Computed values

| Formula | System | Method | Remark | Core-level Ga 2p3/2 binding energy (from the vacuum level of the adsorbate-free surface, calibrated to one measured line) [eV] |
|---|---|---|---|---|
| hydroxylated β-Ga2O3(010) (5.8 terminal OH/nm², 5.8 bridging OH/nm²) | surface Ga atom (bonded to 4 O, and to N of the adsorbate; 1.9 Å below the adsorbate-free surface's top heavy atom) beside the adsorbed product of the step OH* + NH3 → NH2* + H2O, coverage 0.73 × 10¹⁴ cm⁻² | PBEsol ΔSCF on r2SCAN+rVV10 geometries | its lab check passed, but had no case like this; its calibration, in a metal, may not carry over; the product may have lower forms | 1122.28 |